Q: What does RPBE//rev-vdW-DF2 give for the reaction CHCHCHCHCHCC* + O* → CCHCHCHCHCC* + OH* on Mo(110)?
A: The E_act vs. separately adsorbed reactants is 1.63 eV.

Q: What does r2SCAN+rVV10//rev-vdW-DF2 give for the reaction Ru(dmbd)(CO)3* + O* → Ru(CH3C(CH)C(CH2)CH3)(CO)3* + OH* on Ru(0001) (dmbd: 2,3-dimethylbutadiene) (remark: the same calculation in rev-vdW-DF2 missed its lab check; a ligand is bound by another atom than usual)?
A: The E_act vs. separately adsorbed reactants is 2.11 eV.

Task: estimate the optB88-vdW//rev-vdW-DF2 result for the reaction RhF6* + Si* → RhF5* + SiF* on Rh(111) (remark: the same calculation in rev-vdW-DF2 missed its lab check; the top lies below the separated reactants or products).
Answer: E_act vs. separately adsorbed reactants -0.08 eV

Q: What does r2SCAN+rVV10//rev-vdW-DF2 give for the bimolecular surface reaction of Zn(C2H5) and WCl5 adsorbates to Zn(C2H5)Cl and WCl4 adsorbates on the (110) face of tungsten (remark: the same calculation in rev-vdW-DF2 missed its lab check; close to its periodic image, so may depend on the cell's size; only an estimate, as no saddle converged; a reactant or product has no intact minimum)?
A: The E_act vs. separately adsorbed reactants is 0.54 eV.

Q: What does RPBE//rev-vdW-DF2 give for the conversion of adsorbed C2H2 and adsorbed oxygen into adsorbed CHC and adsorbed OH on Ir(111)?
A: The E_act vs. separately adsorbed reactants is 1.74 eV.